crystal  space group  system  functional  result
BrCN  #59  -  HSE06+BSE  ground-state direct-exciton binding energy 2.039 eV; energy of the first bright exciton 4.136 eV; BSE refractive index at 589 nm 1.838
BaO6SbV  #149  -  GGA-PBEsol  median photon energy hν for optical transitions 5.963 eV
Cd3STe2  Imm2  -  Stillinger-Weber (force field)  compression modulus 47 GPa
Co4CuNiTi2  #123  pressurized to 10 GPa  GGA-PBEsol  volume 10.8 Å³ per atom